Computed values

With DFT (r2SCAN), we obtain for rhombohedral Cd5Se2Te5Zn2 in R3m, no. 160 (uniaxial strain ∥ [0001]: +1.6%) a ⟨ε⊥⟩ of -0.472 %. With optB88-vdW, we obtain for orthorhombic CGeSi6 in Amm2, no. 38 (uniaxial strain ∥ [001]: +0.75%) an average DOS within approximately ±0.2 eV of the Fermi level of 0.074 states/eV per atom. Calculations on Au3Cd4 in I4/mmm with DFT (r2SCAN) yield an average DOS within approximately ±0.2 eV of the Fermi level of 0.304 states/eV per atom. With DFT (r2SCAN), we obtain for orthorhombic B3CHf2 in Imm2, no. 44 (uniaxial strain ∥ [010]: -3%) a volume per atom of 9.4 A^3/atom. Calculations on orthorhombic Al2CoGa in Cmcm, no. 63 ((010) biaxial strain, ε = -1%) with hybrid DFT (HSE06) yield a theoretical Eg of 0.00 eV. Calculations on tetragonal CaFe2Si2 in I4/mmm, no. 139 (-3% uniaxial deformation along [001], cell otherwise fixed) with DFT (r2SCAN) (remark: doubtful) yield an orbital part of the moment on the most strongly magnetic element of 0.052 μ_B, an elastic strain energy of 8.998 meV atom⁻¹ and a uniaxial stress (+ tensile, − compressive) of -6.466 GPa. Calculations on Mn4FeRu3Ni4Ga4 in P-43m with r2SCAN+rVV10 yield an average DOS within approximately ±0.4 eV of the Fermi level of 0.516 states/eV per atom, a DOS spin polarization near EF of 62.53 % and a maximum local spin moment of 3.425 μ_B. With DFT (r2SCAN), we obtain for tetragonal CCu3S4 in I-42m, no. 121 (uniaxial strain ∥ [001]: +1%) a ⟨ε⊥⟩ of -0.377 %. Calculations on D019 InNi3 with MACE-MPA-0 (machine-learned potential) yield a volume per atom of 13.0 A^3/atom. Calculations on rhombohedral In4MgMnSe8 in R3m, no. 160 with HSE12s (remark: not the ground state) yield a total magnetic moment per atom of 0.36 μB per atom. With hybrid DFT (HSE06), we obtain for Lu3InO6 in R-3 a theoretical Eg of 4.88 eV. Calculations on Ho2CN2O2 in P-3m1 (at 10 GPa) with TASK yield a total magnetic moment per atom of 1.14 μB per atom. With PBEsol0, we obtain for rhombohedral Ge3PbTe4 in R3m, no. 160 (at 3 GPa) a strong-absorption onset (α = 10 μm⁻¹) of 1.836 eV, a power reflection coefficient at 589 nm of 57.60 %, an index of refraction at 589 nm of 6.903, a k at 589 nm of 1.632, an index of refraction at 193 nm of 1.116 and a k at 193 nm of 2.032. Calculations on RaCaScNbO6 in F-43m with RS-DDH yield a theoretical Eg of 4.61 eV. With revTPSS, we obtain for NbSi7C8 in P3m1 a volume per atom of 10.8 A^3/atom. Calculations on tetragonal AgFPbSe in P4/nmm, no. 129 ((001) biaxial strain, ε = -1%) with DFT (r2SCAN) yield a volume per atom of 20.1 A^3/atom.